Relaxed structures from a DFT study of interstitial Li at the As core of the 90° Shockley partial in GaAs (F-43m)

They can include metastable forms and reference structures, such as a clean host or a free molecule. Learned potentials proposed many of the starting structures, and made any amorphous part.

The defect in the dipole's cell (As288Ga288Li, charge -1), relaxed in r2SCAN:
577
Lattice="19.6274 -19.6999 0.0151 21.968 19.6999 -0.0305 0 0 16.0337" pbc="T T T"
As 20.431 -16.825 0.01
Ga 22.721 -15.995 0.012
As 15.68 -13.531 0.009
As 22.623 -13.537 0.01
Ga 18.001 -12.71 0.012
Ga 24.905 -12.675 0.004
As 10.977 -10.257 0.018
As 17.967 -10.251 0.011
As 24.878 -10.233 0.005
Ga 20.287 -9.436 0.01
As 20.316 -6.98 0.013
As 27.201 -6.987 0.008
Ga 22.632 -6.157 0.012
Ga 29.507 -6.2 0.025
Ga 8.594 -6.114 0.016
Ga 15.699 -6.142 0.004
As 29.558 -3.753 0.034
As 8.502 -3.658 0.018
As 15.824 -3.686 0.001
As 22.738 -3.702 0.017
Ga 3.812 -2.864 0.013
Ga 18.183 -2.872 0.009
Ga 25.051 -2.872 0.011
As 18.518 -0.428 0.009
As 25.332 -0.425 0.01
Ga 1.121 0.416 0.025
Ga 20.836 0.419 -0.002
As 28.128 2.817 0.006
As 35.453 2.819 0.01
As 21.135 2.868 0.006
As 14.356 3.001 -0.005
Ga 16.639 3.749 0.005
Ga 23.467 3.704 0.005
Ga 37.76 3.711 -0.014
As 30.591 6.105 0.022
As 16.709 6.183 0.007
As 23.578 6.16 0.003
Ga 19.002 6.991 0.001
Ga 25.905 6.979 0.008
Ga 32.935 6.951 -0.005
As 12.132 9.419 -0.015
As 19.022 9.437 -0.001
As 25.944 9.439 0
Ga 14.429 10.212 0.019
Ga 21.318 10.265 -0.007
Ga 28.27 10.263 0.007
As 14.406 12.648 0.05
As 21.281 12.718 -0.014
As 28.245 12.727 -0.009
Ga 16.69 13.467 -0.014
Ga 23.583 13.543 -0.014
As 23.477 15.998 -0.025
Ga 18.857 16.794 -0.019
As 3.459 -0.413 0.08
Ga 7.908 0.401 0.059
Ga 30.58 3.622 0.095
Ga 31.868 -3.022 0.171
Ga 13.881 0.62 0.275
As 32.393 -0.629 0.641
Ga 11.639 0.612 1.307
As 34.691 -0.612 1.722
Ga 12.176 -6.05 1.945
As 12.237 -3.568 1.855
As 28.709 -0.462 1.95
As 10.966 2.934 1.899
Ga 8.703 7.015 1.95
As 16.987 -16.817 2.01
Ga 19.289 -15.984 2.016
As 19.171 -13.532 2.014
As 26.045 -13.504 1.992
Ga 14.469 -12.747 2.014
Ga 21.476 -12.713 2.013
As 14.463 -10.264 2.01
As 21.439 -10.259 2.012
As 28.305 -10.255 1.994
Ga 30.616 -9.506 2.005
Ga 9.814 -9.389 2.027
Ga 16.798 -9.435 2.017
Ga 23.741 -9.431 2.013
As 30.607 -7.083 2.012
As 16.834 -6.967 2.024
As 23.766 -6.98 2.013
As 9.826 -6.897 2.015
Ga 19.171 -6.156 2.02
Ga 26.072 -6.17 2.009
As 5.026 -3.667 2.025
As 19.29 -3.697 2.03
As 26.156 -3.716 2.01
Ga 35.101 -3.026 1.989
Ga 21.624 -2.864 2.021
Ga 28.461 -2.921 2.023
Ga 14.679 -2.81 1.985
As 21.903 -0.411 2.028
Ga 17.49 0.407 2.041
Ga 24.234 0.427 2.005
Ga 39.313 0.432 1.985
As 4.237 2.873 2.001
As 17.713 2.864 2.01
As 24.613 2.871 2.01
Ga 34.151 3.572 1.999
Ga 20.015 3.696 2.014
Ga 26.984 3.678 2.04
Ga 6.491 3.756 1.963
Ga 13.209 3.822 1.973
As 27.079 6.144 2.008
As 34.096 6.073 1.991
As 13.268 6.241 2.003
As 20.125 6.152 2.007
Ga 29.43 6.945 2.038
Ga 15.573 6.983 2.01
Ga 22.432 6.987 2.008
As 15.581 9.417 2.018
As 22.47 9.444 2.001
As 29.459 9.433 2.01
Ga 17.871 10.239 2.006
Ga 24.784 10.273 2.002
As 17.836 12.684 2
As 24.761 12.733 1.994
Ga 20.119 13.52 1.993
Ga 27.078 13.572 1.999
As 20.016 15.972 1.981
Ga 22.293 16.813 1.981
As 21.989 19.272 1.993
Ga 32.894 -6.302 2.098
Ga 7.346 -2.789 2.065
As 15.201 -0.4 2.066
Ga 4.654 0.425 2.069
As 31.701 2.75 2.12
As 32.853 -3.875 2.2
As 7.036 -0.336 2.206
Ga 30.984 0.366 2.373
As 11.751 -0.36 3.637
Ga 35.706 0.405 3.842
Ga 11.189 -2.749 3.916
As 38.094 -0.43 3.905
Ga 27.635 0.383 3.942
Ga 9.855 3.804 3.929
As 9.845 6.235 3.946
As 20.441 -16.823 4.02
Ga 22.732 -15.993 4.024
As 15.675 -13.544 4.013
As 22.618 -13.543 4.018
Ga 17.998 -12.719 4.015
Ga 24.909 -12.72 4.012
As 10.978 -10.261 4.024
As 17.97 -10.26 4.016
As 24.864 -10.274 4.014
Ga 27.16 -9.475 4.004
Ga 13.302 -9.388 4.006
Ga 20.289 -9.441 4.016
As 20.324 -6.984 4.018
As 27.156 -7.044 4.013
As 13.32 -6.899 3.985
Ga 29.466 -6.332 4.014
Ga 22.638 -6.155 4.016
Ga 15.676 -6.11 4.027
Ga 8.672 -5.999 4.027
As 29.45 -3.919 4.007
As 36.239 -3.767 4.011
As 22.752 -3.7 4.017
As 15.768 -3.644 4.039
As 8.699 -3.492 4.032
Ga 3.788 -2.876 4.019
Ga 18.149 -2.853 4.032
Ga 25.066 -2.877 4.012
As 3.455 -0.421 4.023
As 25.324 -0.422 4.008
Ga 1.141 0.422 4.004
As 28.144 2.817 4.04
As 14.281 2.87 3.962
As 21.143 2.871 4.019
As 35.418 2.851 3.981
As 7.572 3 3.993
Ga 16.578 3.678 4.008
Ga 23.474 3.709 4.015
Ga 37.753 3.697 3.973
As 16.681 6.131 4.011
As 23.588 6.169 4.01
Ga 32.936 6.946 4.004
Ga 12.136 7.018 4.007
Ga 18.979 6.959 4.01
Ga 25.919 6.992 4.01
As 12.129 9.443 4.013
As 19.011 9.411 4.006
As 25.967 9.461 4.003
Ga 14.44 10.191 4.03
Ga 21.308 10.249 4.006
Ga 28.297 10.307 4.005
As 21.275 12.703 3.998
As 28.305 12.789 3.996
Ga 16.689 13.484 4.007
Ga 23.574 13.531 3.996
As 23.462 15.985 3.987
Ga 18.854 16.817 3.971
As 18.49 -0.408 4.098
Ga 14.048 0.397 4.054
Ga 20.827 0.421 4.059
Ga 30.568 3.605 4.113
As 30.592 6.095 4.061
As 14.426 12.617 4.059
Ga 31.668 -3.051 4.201
Ga 8.072 0.612 4.293
As 31.139 -0.645 4.699
Ga 10.308 0.603 5.333
As 28.866 -0.62 5.797
As 34.802 -0.479 5.882
Ga 39.248 0.416 5.931
As 10.938 2.926 5.911
As 16.958 -16.827 6.013
Ga 19.269 -15.998 6.02
As 19.159 -13.541 6.023
As 26.043 -13.501 6.03
Ga 14.507 -12.703 6.017
Ga 21.468 -12.723 6.024
As 21.431 -10.267 6.023
As 28.308 -10.257 6.008
As 14.484 -10.234 6.006
Ga 30.61 -9.48 6.034
Ga 9.815 -9.39 6.027
Ga 16.816 -9.424 6.019
Ga 23.733 -9.441 6.017
As 30.602 -7.052 6.041
As 16.853 -6.964 6.015
As 23.755 -6.992 6.022
As 9.826 -6.899 6.029
Ga 19.187 -6.153 6.022
Ga 26.061 -6.198 6.021
Ga 12.173 -6.051 6.01
As 26.126 -3.752 6.023
As 5.002 -3.698 6.015
As 19.312 -3.698 6.021
As 12.224 -3.564 6.01
Ga 28.43 -3.025 5.998
Ga 21.649 -2.865 6.026
Ga 35.078 -2.943 5.995
Ga 7.307 -2.81 6.016
As 21.971 -0.417 6.037
Ga 24.291 0.433 6.029
As 4.233 2.878 6.017
As 17.689 2.863 6.022
As 24.613 2.881 6.022
Ga 13.228 3.716 5.977
Ga 20.007 3.688 6.019
Ga 26.971 3.695 6.011
Ga 34.232 3.684 6.022
Ga 6.497 3.759 6.023
As 20.119 6.147 6.017
As 13.253 6.165 5.997
As 27.074 6.159 6.017
As 34.154 6.151 6.003
Ga 15.555 6.95 6.015
Ga 8.708 7.006 5.968
Ga 22.43 6.978 6.014
Ga 29.416 6.98 6.034
As 15.579 9.387 6.026
As 22.467 9.435 6.01
As 29.453 9.456 6.015
Ga 17.868 10.222 6.008
Ga 24.782 10.257 6.008
As 17.841 12.668 6
As 24.752 12.716 6
Ga 20.117 13.529 5.997
Ga 27.066 13.549 5.995
As 20.01 15.987 5.981
Ga 22.29 16.826 5.987
As 21.979 19.286 5.966
Ga 32.902 -6.297 6.069
As 32.869 -3.867 6.125
Ga 14.634 -2.78 6.066
As 6.754 -0.4 6.098
Ga 4.477 0.416 6.059
Ga 17.306 0.419 6.093
As 31.907 2.817 6.114
As 14.916 -0.33 6.21
Ga 32.561 0.422 6.355
As 10.198 -0.386 7.641
Ga 10.812 -2.773 7.917
Ga 35.91 0.365 7.88
Ga 9.87 3.775 7.931
As 20.429 -16.826 8.028
Ga 22.72 -15.995 8.03
As 15.678 -13.535 8.025
As 22.622 -13.538 8.028
Ga 17.999 -12.711 8.03
Ga 24.904 -12.676 8.022
As 17.969 -10.25 8.028
As 10.981 -10.249 8.034
As 24.877 -10.233 8.023
Ga 13.315 -9.414 8.015
Ga 20.29 -9.433 8.029
Ga 27.181 -9.431 8.012
As 20.325 -6.975 8.031
As 27.201 -6.986 8.026
As 13.354 -6.941 7.993
Ga 22.644 -6.15 8.031
Ga 29.507 -6.197 8.043
Ga 8.594 -6.114 8.034
Ga 15.703 -6.138 8.023
As 36.23 -3.789 7.986
As 8.502 -3.658 8.036
As 15.829 -3.683 8.019
As 22.766 -3.691 8.033
As 29.56 -3.745 8.037
Ga 3.81 -2.864 8.03
Ga 18.189 -2.868 8.03
Ga 25.09 -2.865 8.032
As 18.53 -0.424 8.031
As 25.496 -0.421 7.965
As 38.223 -0.437 7.966
Ga 1.111 0.416 8.037
Ga 20.854 0.418 8.026
Ga 27.892 0.406 7.96
As 35.441 2.815 8.002
As 7.627 2.881 8.004
As 21.14 2.869 8.026
As 28.19 2.852 7.984
As 14.355 3.002 8.014
Ga 23.472 3.704 8.025
Ga 37.748 3.703 8
Ga 16.637 3.752 8.025
As 30.6 6.118 8.024
As 9.838 6.209 7.968
As 16.708 6.186 8.026
As 23.58 6.16 8.023
Ga 12.134 6.988 7.999
Ga 19 6.994 8.02
Ga 25.911 6.972 8.024
Ga 32.941 6.962 8.008
As 12.128 9.418 8.013
As 19.021 9.44 8.019
As 25.946 9.435 8.018
Ga 14.435 10.186 8.026
Ga 21.317 10.267 8.012
Ga 28.27 10.265 8.021
As 14.417 12.614 8.047
As 21.28 12.72 8.004
As 28.245 12.728 8.009
Ga 16.688 13.47 7.996
Ga 23.582 13.545 8.003
As 23.475 15.999 7.993
Ga 18.85 16.8 7.987
As 3.452 -0.414 8.095
Ga 7.909 0.4 8.079
Ga 30.592 3.636 8.063
Ga 31.877 -3.026 8.18
Ga 13.878 0.622 8.296
As 32.404 -0.628 8.576
Ga 11.637 0.613 9.327
As 34.698 -0.614 9.756
As 12.238 -3.567 9.872
As 10.965 2.935 9.918
As 16.977 -16.822 10.024
Ga 19.28 -15.987 10.033
As 19.169 -13.533 10.031
As 26.044 -13.502 10.01
Ga 14.471 -12.746 10.03
Ga 21.475 -12.712 10.031
As 14.467 -10.262 10.026
As 21.442 -10.257 10.03
As 28.302 -10.251 10.014
Ga 30.607 -9.49 10.029
Ga 9.818 -9.388 10.043
Ga 16.801 -9.433 10.034
Ga 23.745 -9.425 10.031
As 30.599 -7.064 10.041
As 16.841 -6.964 10.041
As 23.776 -6.974 10.033
As 9.828 -6.896 10.033
Ga 19.179 -6.152 10.037
Ga 26.083 -6.158 10.031
Ga 12.177 -6.048 9.962
As 5.024 -3.668 10.043
As 19.307 -3.692 10.044
As 26.184 -3.704 10.035
Ga 35.092 -3.031 10.001
Ga 21.647 -2.859 10.036
Ga 14.68 -2.808 10.002
As 28.787 -0.456 10.037
As 21.979 -0.411 10.026
Ga 24.348 0.413 9.995
Ga 39.282 0.423 9.988
As 4.236 2.874 10.018
As 17.713 2.868 10.028
As 24.636 2.866 10.022
Ga 34.145 3.565 10.001
Ga 20.016 3.699 10.03
Ga 27.004 3.663 10.001
Ga 6.49 3.757 9.981
Ga 13.208 3.823 9.991
As 27.091 6.135 10.024
As 34.103 6.071 10.001
As 13.267 6.241 10.023
As 20.125 6.155 10.024
Ga 8.701 7.018 9.969
Ga 15.572 6.986 10.03
Ga 22.432 6.988 10.024
Ga 29.436 6.952 10.037
As 15.579 9.419 10.039
As 22.47 9.446 10.019
As 29.461 9.438 10.024
Ga 17.867 10.245 10.022
Ga 24.784 10.273 10.018
As 17.829 12.692 10.016
As 24.76 12.733 10.011
Ga 20.113 13.526 10.008
Ga 27.077 13.572 10.016
As 20.005 15.976 9.993
Ga 22.283 16.816 9.994
As 21.968 19.273 9.998
Ga 32.904 -6.341 10.081
Ga 28.498 -2.91 10.051
Ga 7.344 -2.789 10.082
As 15.202 -0.399 10.082
Ga 4.65 0.425 10.084
Ga 17.49 0.41 10.056
As 31.704 2.773 10.082
As 32.873 -3.942 10.17
As 7.033 -0.336 10.223
Ga 31.061 0.375 10.331
As 11.75 -0.36 11.654
Ga 11.188 -2.749 11.933
As 38.11 -0.429 11.939
Ga 35.699 0.365 11.884
Ga 9.855 3.807 11.947
As 20.439 -16.822 12.035
Ga 22.73 -15.99 12.04
As 15.672 -13.553 12.03
As 22.622 -13.538 12.035
Ga 17.994 -12.723 12.033
Ga 24.914 -12.708 12.029
As 10.984 -10.259 12.041
As 17.97 -10.262 12.033
As 24.876 -10.259 12.032
Ga 13.306 -9.386 12.021
Ga 20.29 -9.441 12.034
Ga 27.172 -9.444 12.023
As 20.329 -6.983 12.035
As 27.184 -7.005 12.036
As 13.322 -6.897 12.002
Ga 22.644 -6.151 12.035
Ga 29.487 -6.231 12.043
Ga 15.679 -6.109 12.042
Ga 8.672 -6 12.043
As 36.232 -3.756 12.033
As 22.767 -3.697 12.035
As 8.698 -3.493 12.049
Ga 3.783 -2.876 12.035
Ga 18.155 -2.851 12.042
Ga 25.087 -2.871 12.042
As 3.446 -0.421 12.036
As 25.383 -0.424 12.034
Ga 1.129 0.421 12.012
Ga 20.853 0.418 12.048
As 35.404 2.824 11.987
As 14.281 2.87 11.978
As 21.15 2.87 12.028
As 7.572 3.001 12.01
Ga 16.577 3.683 12.025
Ga 23.484 3.702 12.027
Ga 37.738 3.683 11.99
As 16.679 6.137 12.031
As 9.845 6.238 11.964
As 23.592 6.164 12.022
Ga 32.952 6.947 12.015
Ga 12.135 7.025 12.024
Ga 18.977 6.963 12.026
Ga 25.921 6.988 12.021
As 19.008 9.415 12.022
As 12.128 9.451 12.029
As 25.968 9.458 12.017
Ga 21.305 10.252 12.021
Ga 28.298 10.303 12.022
As 21.27 12.707 12.013
As 28.305 12.787 12.014
Ga 16.682 13.497 12.025
Ga 23.57 13.533 12.011
As 23.456 15.987 12.001
Ga 18.851 16.823 11.989
As 29.516 -3.803 12.061
As 15.773 -3.643 12.052
Ga 31.778 -2.973 12.146
As 32.262 -0.629 12.116
As 18.507 -0.407 12.099
Ga 27.736 0.317 12.117
Ga 14.047 0.397 12.069
As 28.148 2.823 12.051
Ga 30.601 3.655 12.071
As 30.6 6.125 12.071
Ga 14.439 10.203 12.052
As 14.419 12.628 12.078
Ga 8.071 0.613 12.309
Ga 10.307 0.603 13.348
As 10.938 2.927 13.927
As 16.955 -16.83 14.031
Ga 19.266 -15.999 14.037
As 19.161 -13.541 14.04
As 26.045 -13.497 14.046
Ga 14.503 -12.712 14.033
Ga 21.469 -12.72 14.04
As 21.434 -10.264 14.04
As 14.48 -10.242 14.023
As 28.311 -10.248 14.024
Ga 30.611 -9.461 14.045
Ga 9.817 -9.393 14.044
Ga 16.812 -9.428 14.034
Ga 23.737 -9.433 14.033
As 16.849 -6.968 14.031
As 23.763 -6.983 14.041
As 9.826 -6.902 14.045
Ga 19.183 -6.156 14.036
Ga 26.069 -6.173 14.041
Ga 12.173 -6.052 14.026
As 5 -3.698 14.03
As 19.307 -3.701 14.033
As 12.225 -3.565 14.025
Ga 21.643 -2.869 14.036
Ga 35.094 -2.921 14.034
Ga 7.305 -2.81 14.031
As 34.877 -0.462 13.999
As 21.956 -0.42 14.042
Ga 24.273 0.422 14.029
Ga 39.267 0.411 13.952
Li 29.565 1.785 14.036
As 4.233 2.88 14.032
As 17.691 2.862 14.034
As 24.611 2.873 14.037
Ga 13.229 3.717 13.992
Ga 20.009 3.685 14.029
Ga 26.962 3.709 14.04
Ga 34.272 3.663 14.038
Ga 6.497 3.762 14.039
As 20.12 6.145 14.029
As 34.146 6.133 14.024
As 13.255 6.166 14.011
As 27.071 6.167 14.035
Ga 8.709 7.013 13.984
Ga 15.553 6.96 14.036
Ga 22.431 6.976 14.026
As 22.467 9.434 14.023
As 29.455 9.451 14.035
Ga 17.866 10.226 14.025
Ga 24.781 10.257 14.021
As 17.836 12.671 14.017
As 24.75 12.716 14.013
Ga 20.113 13.53 14.015
Ga 27.065 13.548 14.011
As 20.006 15.986 14
Ga 22.287 16.825 14.005
As 21.992 19.286 13.99
As 30.608 -7.031 14.054
Ga 32.904 -6.259 14.093
As 32.874 -3.833 14.139
As 26.152 -3.729 14.055
Ga 28.448 -2.924 14.057
Ga 14.635 -2.781 14.079
As 28.954 -0.563 14.055
As 6.752 -0.4 14.113
Ga 4.473 0.417 14.072
Ga 17.313 0.418 14.097
As 31.909 2.804 14.137
Ga 29.415 6.974 14.057
As 15.574 9.4 14.051
As 14.921 -0.331 14.22
Ga 32.507 0.33 14.306
As 10.197 -0.386 15.656
Ga 10.812 -2.773 15.932
Ga 27.678 0.32 15.917
Ga 35.988 0.387 15.941
Ga 9.871 3.776 15.946
Ga 13.311 -9.419 16.031
Ga 27.182 -9.431 16.028
As 13.35 -6.945 16.009
As 36.237 -3.796 16.015
As 38.274 -0.439 16.009
As 7.628 2.882 16.018
As 9.84 6.21 15.982
Ga 12.137 6.988 16.011
